First-principles data

DFT-r2SCAN predicts that SnGeO4 [Cmmm] (-2.4% biaxial strain in the (100) plane) has a computed VBM–CBM gap of 2.2 eV. DFT-HSE06 predicts that cubic Rh2MgS4 [#227] (lattice fixed to that of MnRh2S4) has a computed VBM–CBM gap of 2.1 eV. MVS gives orthorhombic C2H2N2S2 [#61] (under 3 GPa) (remark: doubtful: the cells may differ in a second way, such as a distortion that only some of them made, so their differences needn't come from the stated change) a computed VBM–CBM gap of 3.1 eV. DFT-r2SCAN gives trigonal Cd2Ag2ScLaAs4 [#156] (lattice fixed to that of LaScAg2Cd2P4) a computed VBM–CBM gap of 0.6 eV. DFT (LDA) gives orthorhombic C6H15Cl3CuN2O [#33] (under 0.5 GPa) (remark: doubtful: the run may have ended in a false, metastable or unconverged electronic or spin state) a computed VBM–CBM gap of 0.0 eV. r2SCAN+rVV10 predicts that trigonal Sn3Ta2S3Se7 [#156] has a computed VBM–CBM gap of 0.0 eV. DFT-PBEsol predicts that monoclinic Sn2CuSb3 [#8] ((001) plane strained biaxially by -1%) has a computed VBM–CBM gap of 0.0 eV. DFT-r2SCAN predicts that orthorhombic VCoO4 [#65] ((100) plane strained biaxially by -1%) has a computed VBM–CBM gap of 0.0 eV. LC-ωPBE gives monoclinic Cd2SrH6 [#12] a computed VBM–CBM gap of 7.2 eV. HSEsol gives rhombohedral Tl4Rh3 [#166] a computed VBM–CBM gap of 0.0 eV. DFT-r2SCAN predicts that monoclinic Au2GeSe3 [#8] has a computed VBM–CBM gap of 0.0 eV. HISS gives Au7AgCuSn3 [Imm2] (-1.2% uniaxial strain along [010]) a computed VBM–CBM gap of 0.0 eV. In the lab, unstrained Ta2O5 (phase not stated) shows a band gap of 3.9 eV. evGW@r2SCAN predicts that monoclinic ditantalum pentoxide [#12] (uniaxial strain ∥ [001]: +2.4%, transverse dimensions constant) has a computed VBM–CBM gap of 6.0 eV. LAK gives Cd3HgS4 [R-3m] a computed VBM–CBM gap of 0.4 eV. HSE06+D3(BJ) gives C24H16S2 [P21] (at 1 GPa) (remark: doubtful: the cell isn't fully relaxed) a computed VBM–CBM gap of 2.4 eV. Experiment gives unstrained ZnTiO3 (R-3) a band gap of 3.06 eV. DFT-HSE06 gives LN-type zinc metatitanate ([0001], [1-100] shear strain component = +2.25%) a computed VBM–CBM gap of 4.6 eV. HSE03 predicts that orthorhombic PdCoLa4N4 [#65] has a computed VBM–CBM gap of 0.0 eV. HSE06+D3(BJ) gives monoclinic auric chloride [#14] ((001) plane strained biaxially by +2.25%) a computed VBM–CBM gap of 2.4 eV. DFT-PBEsol gives trigonal ZrHf3Sb2As2 [#164] (P-3m1-type order, 5% pairs of dissimilar atoms) a computed VBM–CBM gap of 0.0 eV. AM05 predicts that hexagonal Mo2Ta [#194] has a computed VBM–CBM gap of 0.0 eV. DFT-HSE06 gives rhombohedral Nb3TiS6Se2 [#166] a computed VBM–CBM gap of 0.0 eV. HSE12s gives monoclinic Re2S2SeTe [#6] a computed VBM–CBM gap of 0.0 eV. DFT-PBEsol gives monoclinic CrHf2Si2 [#12] a computed VBM–CBM gap of 0.0 eV. DFT (LDA) gives tetragonal TaScMg [#107] (lattice fixed to that of MgScZr) a computed VBM–CBM gap of 0.0 eV. DFT-HSE06 gives MnRuGe [P63/mmc] (on the lattice of MnCoGe) a computed VBM–CBM gap of 0.0 eV. vdW-DF-C09 predicts that orthorhombic PdPt2Ta [#59] (+1.6% biaxial strain parallel to (001), zero out-of-plane strain) has a computed VBM–CBM gap of 0.0 eV. DFT-HSE06 gives a two-dimensional structure of indium trichloride (lattice fixed to that of InBr3) a computed VBM–CBM gap of 4.8 eV. DFT-PBEsol predicts that tetragonal Ga5FeOs4 [#123] ((110) plane strained biaxially by +1.6%) has a computed VBM–CBM gap of 0.0 eV. DFT-HSE06 predicts that SrTlO6Cl [P312] (remark: doubtful: two programs disagree under PBEsol) has a computed VBM–CBM gap of 2.7 eV. HSEsol predicts that monoclinic Hf2Te [#12] has a computed VBM–CBM gap of 0.0 eV. HSEsol gives CaCoS2O8 [C2/m] (spins 120° spiral) a computed VBM–CBM gap of 4.7 eV. DFT-HSE06 gives Co6PtGe4 [P3m1] a computed VBM–CBM gap of 0.0 eV.